{"compound": "Zn2Ga3Al6", "space_group": "R-3m", "system": "neutral missing zinc atom, periodic cell with 44 atoms", "method": "vdW-DF2", "DOS near E_F (about ±0.4 eV) [states/eV per atom]": 0.357}
{"compound": "Sr4MgZn3", "space_group": "Pmm2", "system": "Hf substituting for Sr (next to 2 Mg and 5 Zn), 1 in 16", "method": "DFT (PBEsol)", "substitutional energy [eV]": 1.29}